Simulation summary

When Sb5AlN3P3 [P3m1] is calculated with sX-LDA (remark: doubtful: the gap is so narrow that the bands may be crossed or inverted), the calculated minimum direct energy gap is 0.577 eV.
When BaCaLa₂O₅ (barium calcium lanthanum oxide) [Immm] is calculated with vdW-DF-cx, the calculated minimum direct energy gap is 2.496 eV.
When anticotunnite Li₂S (-1% biaxial strain in the (100) plane) is calculated with PBEsol+D3(BJ), the calculated minimum direct energy gap is 4.039 eV.
When ZrSnO₄ (zirconium tin oxide) [C2/c] is calculated with DFT (r2SCAN), the calculated minimum direct energy gap is 4.128 eV.
We ran GLLB-SC on SrHOI [P6₃mc] (at 6 GPa) and found that its calculated minimum direct energy gap is 6.737 eV.
When BiAlSe3 [R3m] is calculated with r2SCANh, the calculated minimum direct energy gap is 1.611 eV.
When Ga₃GeCN₃ [Pm] (at 3 GPa) is calculated with hybrid DFT (HSE06), the calculated minimum direct energy gap is 3.351 eV.
We ran r2SCAN+rVV10 on ZrHf₂SSe₅ [P3m1] (-1.5% uniaxial strain along [11-20], other dimensions held) and found that its calculated minimum direct energy gap is 1.086 eV.
When In₃Al₄Sb₇ (indium aluminum antimonide) [R3m] is calculated with hybrid DFT (HSE06), the calculated minimum direct energy gap is 1.173 eV.
We ran hybrid DFT (HSE06) on Sc2Se2O6ClF [Pm] and found that its calculated minimum direct energy gap is 5.728 eV.
We ran DSH on Ga3AlP3As [Amm2] and found that its calculated minimum direct energy gap is 2.246 eV.
We ran HISS on MgZrTiO₅ (magnesium zirconium titanium oxide) [Cmc2₁] (at 4 GPa) and found that its calculated minimum direct energy gap is 5.980 eV.
When Al₃InS₆ (aluminum indium sulfide) [Cm] (+3% biaxial strain in the (001) plane) is calculated with hybrid DFT (HSE06), the calculated minimum direct energy gap is 3.648 eV.
When Sc₅AuS₈ (scandium gold sulfide) [F4̄3m] is calculated with B1WC, the calculated minimum direct energy gap is 1.904 eV.
We ran DFT-PBEsol on LiNbO3-type ZnTiO₃ [R3c] (+1.6% uniaxial strain along [1-100]) and found that its calculated minimum direct energy gap is 2.860 eV. Experimentally, unstrained ZnTiO3 (R-3) has a band gap of 3.1 eV.
When Mg₄ZnO₅ (magnesium zinc oxide) [I4/mmm] is calculated with DFT (r2SCAN), the calculated minimum direct energy gap is 4.494 eV.
We ran hybrid DFT (HSE06) on GeSi2 [P3m1] (+1.2% uniaxial strain along [0001]) and found that its calculated minimum direct energy gap is 2.039 eV.
When Cd6MgTe7 [R3m] is calculated with hybrid DFT (HSE06), the calculated minimum direct energy gap is 1.679 eV.
When CaLu₂SnO₆ (calcium lutetium tin oxide) [R3] is calculated with DD-r2SCANH, the calculated minimum direct energy gap is 6.391 eV.
When CaTiIrIn intermetallic [F4̄3m] is calculated with hybrid DFT (HSE06), the calculated minimum direct energy gap is 1.944 eV.
When RbKAlF5 [Pmmm] is calculated with DD-RSH-CAM+SOC, the calculated minimum direct energy gap is 13.51 eV.
When Na₂Pd₃O₄ (sodium palladium oxide) [Immm] (-1% uniaxial strain along [001]) is calculated with hybrid DFT (HSE06), the calculated minimum direct energy gap is 1.976 eV, the E_strain is 0.418 meV/atom and the applied uniaxial stress (σ > 0 for tension) is -1.110 GPa.
When Ba2Zn2AsSbF2 [P4mm] is calculated with r2SCANh, the calculated minimum direct energy gap is 0.649 eV.
We ran PBE0 on tetragonal SrC₂ and found that its calculated minimum direct energy gap is 4.508 eV.